Calculated properties

- (2×1)-O/Mo(110) with 1/2 ML of O at 3-fold sites, reaction HfCl4 → HfCl3* + Cl* at a full inhibitor layer of aniline (bound by aniline → C6H6N* + ½ H2; 3.9 per nm²), less one molecule per cell,, 1.82 nm² surface unit cell: rev-vdW-DF2//r2SCAN+rVV10 (remark: not checked against measurements; the top may be a constrained point on the way into the layer) transition-state level, with the zero of energy at the separated reactants -0.03 eV
- a-SiO2 with a surface OH coverage of 4.1 per nm², reaction O-[C5H10F3Si]* + MoO2Cl2 → O-MoOCl2(O[C5H10F3Si])* at a full inhibitor layer of (dimethylamino)dimethyl(3,3,3-trifluoropropyl)silane (bound by SiMe2(C2H4CF3)(NMe2) + H* → SiC5H10F3* + C2H7N; 2.1 per nm²), less one molecule per cell,, 1.45 nm² surface unit cell: r2SCAN+rVV10 (remark: not checked against measurements; one patch of a glass that a learned potential made; the slab has a lower form) transition-state level, with the zero of energy at the separated reactants 0.87 eV, reaction barrier from the adsorbed state 1.65 eV, reaction energy to the adsorbed products, relative to the separated reactants -0.60 eV
- bare Ru(0001) surface, reaction Co(iPr-amd)2 → Co(iPr-amd)* + iPr-amd* (Co(iPr-amd)2 = bis(N,N'-diisopropylacetamidinato)cobalt), 1.57 nm² surface unit cell: rev-vdW-DF2//r2SCAN+rVV10 (remark: r2SCAN+rVV10 missed its lab check on barriers; a higher saddle may lie on the way; crowded by its periodic images) transition-state level, with the zero of energy at the separated reactants -3.57 eV
- wurtzite CoO(0001) with 5.7 bridging OH per nm² (a model of cobalt's native oxide), reaction Mo(cht)(CO)3 → Mo(cht)(CO)2* + CO (Mo(cht)(CO)3 = tricarbonyl(cycloheptatriene)molybdenum), 1.40 nm² cell: HSE06-D3(BJ)//r2SCAN+rVV10 (remark: r2SCAN+rVV10 missed its lab check on barriers; an approximate top, which may be no true saddle; the saddle may be that of another motion) transition-state level, with the zero of energy at the separated reactants 0.63 eV
- bare W(110) surface, reaction MoCl5 → MoCl4* + Cl* at a full inhibitor layer of pinacolborane (bound by HBpin → BC6H12O2* + ½ H2; 2.7 per nm²), 1.48 nm² surface unit cell: r2SCAN+rVV10 (remark: not checked against measurements; from a constrained structure, not a true saddle; the inhibitors move aside, over an unknown barrier; the top may be a constrained point on the way into the layer) transition-state level, with the zero of energy at the separated reactants -1.15 eV, TS energy on the inhibited surface relative to that on the uninhibited surface, each at its best site 5.60 eV
- bare Cu(111), reaction Ir(MeCp)(chd) → C12H14Ir* + H* (by C-H scission; Ir(MeCp)(chd) = (1,3-cyclohexadiene)(methylcyclopentadienyl)iridium) at a full inhibitor layer of aniline (bound by aniline → C6H6N* + ½ H2; 5.4 per nm²), 1.48 nm² cell: r2SCAN+rVV10 (remark: not checked against measurements; a surface atom is drawn up, over an unknown barrier; from a constrained structure, not a true saddle) transition-state level, with the zero of energy at the separated reactants 2.57 eV, reaction barrier from the adsorbed state 3.08 eV, TS energy on the inhibited surface relative to that on the uninhibited surface, each at its best site 2.45 eV
- bare TiN(100), reaction [C4H6O2]H* + RuO4 → [C4H6O2]ORuO2(OH)* at a full inhibitor layer of butanoic acid (bound by nPrCOOH → C4H7O2* + ½ H2; 5.6 per nm²), 1.78 nm² cell: optB88-vdW//r2SCAN+rVV10 (remark: not checked against measurements; an unconfirmed saddle) transition-state level, with the zero of energy at the separated reactants 0.27 eV
- hydroxylated hexagonal La2O3(0001) (10.0 OH/nm²), reaction MoCl5 → MoCl4* + Cl* at a full inhibitor layer of aniline (bound by aniline + OH* → C6H6N* + H2O; 3.3 per nm²), 1.20 nm² surface unit cell: optB88-vdW//r2SCAN+rVV10 (remark: not checked against measurements; a higher saddle may lie on the way; an unconfirmed saddle; other bonds change too; the inhibitors move aside, over an unknown barrier; the slab has a lower form; the surface has many forms, and lower ones may exist) transition-state level, with the zero of energy at the separated reactants -0.28 eV, TS energy on the inhibited surface relative to that on the uninhibited surface, each at its best site 3.61 eV
- a-Al2O3 with a surface OH coverage of 7.2 per nm², reaction O-H* + MoCl5 → O-MoCl4* + HCl at a full inhibitor layer of trimethoxy(phenyl)silane (bound by SiPh(OMe)3 + H* → SiC8H11O2* + CH4O; 1.8 per nm²), 1.11 nm² surface unit cell: r2SCAN+rVV10 (remark: not checked against measurements; one patch of a glass that a learned potential made; the slab has a lower form) transition-state level, with the zero of energy at the separated reactants 0.22 eV, reaction barrier from the adsorbed state 1.24 eV, TS energy on the inhibited surface relative to that on the uninhibited surface, each at its best site 1.54 eV, reaction energy to the adsorbed products, relative to the separated reactants -0.26 eV, ΔE, separated reactants → separated products -0.26 eV
- Ge(100)-2×1:H, with a single H on every dimer atom, reaction Ge-H* + MoF6 → Ge-MoF5* + HF, 1.28 nm² surface unit cell: r2SCAN+rVV10 (remark: this method missed its lab check on barriers; the path was followed in a higher electronic state) transition-state level, with the zero of energy at the separated reactants 0.77 eV
- Si0.5Ge0.5(100), with OH on each dimer's Si and H on its Ge, on alternate sides of the row, reaction O-H* + MoCl5 → O-MoCl4* + HCl at a full inhibitor layer of (dimethylamino)trimethylsilane (bound by SiMe3(NMe2) + H* → SiC3H9* + C2H7N; 3.3 per nm²), less one molecule per cell,, 1.22 nm² cell: r2SCAN+rVV10 (remark: not checked against measurements; an electron may have moved between the precursor and the surface; one random arrangement of the alloy) transition-state level, with the zero of energy at the separated reactants -0.18 eV, reaction barrier from the adsorbed state 0.94 eV, TS energy on the inhibited surface relative to that on the uninhibited surface, each at its best site 0.81 eV
- β-Si3N4(0001) with 6.0 OH and 6.0 NH per nm², carrying the product of O-H* + Mo(NtBu)2(NMe2)2 → O-Mo(NtBu)2(NMe2)* + HNMe2, reaction Mo(NtBu)2(NMe2)* + H2 → MoH(NtBu)2* + HNMe2, 1.50 nm² surface unit cell: rev-vdW-DF2//r2SCAN+rVV10 (remark: not checked against measurements; the precursor's own reaction is doubtful; the reference surface relaxed to a lower form; the slab has a lower form) transition-state level, with the zero of energy at the separated reactants 1.40 eV, reaction energy to the adsorbed products, relative to the separated reactants 0.01 eV, ΔE, separated reactants → separated products 0.93 eV, energy of desorption of the volatile product 0.92 eV
- pristine (110) surface of NiAl, reaction Ru(EtCp)2 → C14H17Ru* + H* (by C-H scission; Ru(EtCp)2 = bis(ethylcyclopentadienyl)ruthenium) at a full inhibitor layer of butanethiol (bound by BuSH → C4H9S* + ½ H2; 6.5 per nm²), less one molecule per cell,, 0.92 nm² surface unit cell: optB88-vdW//r2SCAN+rVV10 (remark: not checked against measurements; a higher saddle may lie on the way; a lower path may exist; the reference layer relaxed to a lower form) transition-state level, with the zero of energy at the separated reactants 3.03 eV, reaction barrier from the adsorbed state 4.06 eV, TS energy on the inhibited surface relative to that on the uninhibited surface, each at its best site 3.07 eV
- Mo native oxide, modeled as a-MoO3 with 4.1 OH/nm², reaction [C6H6N]* + Ru(tmm)(CO)3 → [C6H6N]Ru(tmm)(CO)2* + CO (Ru(tmm)(CO)3 = tricarbonyl(trimethylenemethane)ruthenium) at a full inhibitor layer of aniline (bound by aniline + OH* → C6H6N* + H2O; 2.7 per nm²), less one molecule per cell,, 1.46 nm² surface unit cell: optB88-vdW//r2SCAN+rVV10 (remark: not checked against measurements; a structure isn't fully relaxed; from a constrained structure, not a true saddle; one patch of a glass that a learned potential made) transition-state level, with the zero of energy at the separated reactants 1.22 eV, reaction barrier from the adsorbed state 2.43 eV
- a-HfO2 with a surface OH coverage of 6.7 per nm², reaction O-H* + Y(MeCp)3 → O-Y(MeCp)2* + MeCpH (Y(MeCp)3 = tris(methylcyclopentadienyl)yttrium) at a full inhibitor layer of aniline (bound by aniline + OH* → C6H6N* + H2O; 4.2 per nm²), 1.19 nm² surface unit cell: rev-vdW-DF2//r2SCAN+rVV10 (remark: not checked against measurements; a surface atom is drawn up, over an unknown barrier; from a constrained structure, not a true saddle; one patch of a glass that a learned potential made) transition-state level, with the zero of energy at the separated reactants 2.55 eV, reaction barrier from the adsorbed state 3.31 eV, TS energy on the inhibited surface relative to that on the uninhibited surface, each at its best site 3.37 eV
- bare NiSi(010), in the setting Pnma, whose b is the shortest axis, reaction [C4H9S]* + Hf(NMe2)4 → NMe2* + [C4H9S]Hf(NMe2)3 (Hf(NMe2)4 = tetrakis(dimethylamido)hafnium) at a full inhibitor layer of butanethiol (bound by BuSH → C4H9S* + H*; 4.4 per nm²), 1.13 nm² cell: optB88-vdW//r2SCAN+rVV10 (remark: not checked against measurements; from a constrained structure, not a true saddle; the slab has a lower form) transition-state level, with the zero of energy at the separated reactants 3.31 eV
- NH2/H-terminated Si(100)-(2×1) (one of each per dimer, all NH2 on the same side of the dimer row), reaction N-H* + MoCl5 → N-MoCl4* + HCl, 1.18 nm² surface unit cell: rev-vdW-DF2//r2SCAN+rVV10 (remark: r2SCAN+rVV10 missed its lab check on barriers; a higher saddle may lie on the way; the saddle covers only part of the step; the saddle may be that of another motion) transition-state level, with the zero of energy at the separated reactants -1.14 eV
- GaN(0001) with three OH and one H2O per four surface Ga atoms, reaction O-H* + HfCl4 → O-HfCl3* + HCl, 1.05 nm² surface unit cell: ωB97M-V//r2SCAN+rVV10 (remark: r2SCAN+rVV10 missed its lab check on barriers; a lower path may exist; other bonds change too; the polar slab has an unscreened field; the slab has a lower form) transition-state level, with the zero of energy at the separated reactants -1.94 eV, largest step barrier relative to a minimum on the path 0.39 eV